orthorhombic Ag2CdSiS4 (Pmn21, No. 31) was studied in DFT (PBEsol), where its CBM effective mass equals 0.18 mₑ.

Sr2Ca2MgCdAs2Sb2 (Cm) was studied in r2SCAN meta-GGA (remark: doubtful), where its CBM effective mass equals 0.18 mₑ.

La6MoO12 (R-3) was studied in r2SCAN meta-GGA (remark: doubtful), where its CBM effective mass equals 5.52 mₑ.

Within HSE06 hybrid DFT, rhombohedral In2Ga3P4As (R3m, No. 160) is found to have a CBM effective mass of 0.11 mₑ.

rhombohedral LaInS2 (R-3m, No. 166) was studied in HSE03, where its CBM effective mass equals 1.13 mₑ.

CsTlZrF6 (P312) was studied in DFT (PBEsol), where its CBM effective mass equals 1.37 mₑ.

monoclinic AgZnScSe3 (Cm, No. 8) was studied in r2SCAN+D3(BJ) (remark: doubtful), where its CBM effective mass equals 0.34 mₑ.

LuScCu2O2Se2 (P4mm) was studied in DFT (PBEsol) (remark: doubtful), where its CBM effective mass equals 0.22 mₑ.

monoclinic Ba4SnSiSe8 (Pm, No. 6) was studied in optB86b-vdW, where its CBM effective mass equals 0.38 mₑ.

tetragonal Ca2ZnWO6 (I4/m, No. 87) was studied in WC (remark: doubtful), where its CBM effective mass equals 2.27 mₑ.

hexagonal BaCdOPo (P63mc, No. 186) was studied in r2SCAN meta-GGA, where its CBM effective mass equals 0.13 mₑ.

Within r2SCAN meta-GGA, tetragonal Ba2HFCl2 (P-4m2, No. 115) is found to have a CBM effective mass of 0.59 mₑ.

monoclinic Mg2Zn4SSe2Te3 (Pm, No. 6) was studied in DFT (PBEsol), where its CBM effective mass equals 0.13 mₑ.

cubic PtGeS (P213, No. 198) was studied in DFT (PBEsol) (remark: doubtful), where its CBM effective mass equals 1.90 mₑ.

In3GaP3Sb (Pmm2) was studied in HSE06 hybrid DFT, where its CBM effective mass equals 0.07 mₑ.

rhombohedral Cd4HgSeTe4 (R3m, No. 160) was studied in r2SCAN meta-GGA, where its CBM effective mass equals 0.05 mₑ.